Simulation summary

When CO dissociation (CO* → C* + O*) on Mo(110) with atomic iodine preadsorbed at 6.2 nm⁻² (A = 1.12 nm²) is calculated with optB88-vdW//rev-vdW-DF2 (remark: not checked against measurements), the reaction energy (each species adsorbed separately) is -1.25 eV.